Calculated properties

formula	space group	system	functional	mean distance to the closest neighbouring atom [Å]	distance between the top and bottom atomic planes of the slab [Å]	separation of the closest pair of atoms [Å]
Rb3AuSn4	Pmmn	(100) surface, 7.1 Å thick layer	DFT-HSE06	3.044	5.991	2.827